Calculated properties

compound; symmetry; case; theory; remark; surface energy [J m-2]
triclinic N3H12RbSn4Cl8F4; P1; (001)-oriented surface; r2SCAN; -; 0.2
cubic Ni3MgLi2O8; P4332; (110)-oriented surface, no spin; r2SCAN; may be polar; 1.9
rhombohedral lanthanum lutetium oxide (LaLuO3); R-3; (02-21)-oriented surface; r2SCAN; -; 0.8
tetragonal Ga4Pt3Cs; P4/mmm; (001)-oriented surface, another cut; r2SCAN+rVV10; -; 0.6